Computed values

Within HSE06 on r²SCAN geometries, an O atom (bonded to 1 In, 1 Ga and 2 Zn; 3.69 Å from the defect) at interstitial H (charge +1; as a hydroxyl; nearest metals Ga at 2.5 Å, Ga at 2.5 Å, In at 2.8 Å, In at 2.8 Å and Ga at 3.2 Å) in amorphous InGaZnO$_{4}$ (a-InGaZnO$_{4}$) (remark: such values missed their lab check; a learned potential made the glass; includes a lasting rearrangement of the glass) is found to have a ¹⁷O quadrupolar coupling constant C_Q of 2.35 MHz.
A C atom (in C2H5; bonded to 2 H and C, and to O of the surface) of reacted GaEt3 (split into C4H10Ga (on O) and C2H5CuO (with CuO from the slab, with no bond to the surface)) on Cu$_{2}$O(111) (clean surface) (coverage 0.81 per nm²) was studied in HSE06 ΔSCF on r²SCAN+rVV10 geometries (remark: not checked against measurements; another termination may be more stable; the surface is metastable, as it has a lower form; includes a rearrangement of the slab; other products may be lower), where its core-level C 1s binding-energy shift relative to C bonded to 2 H, C and Ga in gaseous GaEt3 equals 1.49 eV.